Simulation summary

crystal; symmetry; system; theory; remark; result
Cu2HfSSe2; P-1; -; HSE06 hybrid DFT; -; "cell length a 3.839 angstrom; lattice constant b 6.864 angstrom; c lattice constant 9.627 angstrom"
AuCuLa2; Pmn21, No. 31; (100) surface, 9.3 Å thick film; HSE12; doubtful: it includes the strain energy of another functional's geometry; surface energy per unit area 0.97 J m⁻²
NiAs-type titanium monosulfide; -; carbon replacing sulfur (C_S), sublattice concentration 1/18; DFT-LDA; -; electronic DOS in a window of about ±0.4 eV centered on the Fermi energy 0.665 states/eV per atom
alpha-molybdenum trioxide; Pnma, No. 62; lithium replacing molybdenum (Li_Mo), doped with 12.5% lithium; SCAN0; -; "theoretical HOMO-LUMO energy gap ΔEHL 2.591 eV; total spin magnetic moment of the cell 1 Bohr magnetons; largest atomic spin magnetic moment 0.895 Bohr magnetons"
Hf3Ir2Au3; P-62m; neutral Ir vacancy, 24-atom cell, from the pure elements; HSE06 hybrid DFT; doubtful: it includes the strain energy of another functional's geometry; energy of formation 2.28 eV
AlB2-type TiB2; P6/mmm; Cr substituting for Ti, 25% Cr; PBEsol+DMFT; -; "maximum long-time d-shell magnetic moment in the paramagnetic phase 0.643 Bohr magnetons; max. d-shell μ_inst 2.030 Bohr magnetons"
GaNbO4; I41md; (110) surface, 9.3 Å film; HSE06 hybrid DFT; -; "average nearest-neighbor distance 1.872 angstrom; film thickness t from the outermost nuclear positions 8.972 angstrom; minimum interatomic distance 1.812 angstrom"
N4Ta3Ti4V; I4mm, No. 107; -; DFT (PBEsol); -; E_f -1.24 eV/atom
CuPdPt2Sc4; R-3m, No. 166; neutral antisite copper on the palladium sublattice (Cu_Pd), 32 atoms per supercell, pure elements as reference; PET-OMat-S (machine-learned potential); -; energy of formation 1.15 eV
Ga2AsSb; Cm; Al substituting for Ga (site 4 of 8), 1 in 24; r2SCAN meta-GGA; -; "cell length a 7.235 angstrom; lattice constant b 4.181 angstrom; c lattice constant 27.43 angstrom; average distance from the dopant site to its 4 nearest neighbors 2.571 angstrom; atomic volume change ΔΩ/Ω0 0.090 %"
As4CuLa2Ni3; P-4m2, No. 115; gold replacing copper (Au_Cu), sublattice concentration 1/4; HSE06 hybrid DFT; -; electronic DOS in a window of about ±0.4 eV centered on the Fermi energy 0.277 states/eV per atom
CuC2NH2Br; -; tellurium replacing bromine (Te_Br) in a sheet, doped with 16.7% tellurium; HISS; -; "theoretical HOMO-LUMO energy gap ΔEHL 1.204 eV; total spin magnetic moment of the cell 1 Bohr magnetons; largest atomic spin magnetic moment 0.329 Bohr magnetons"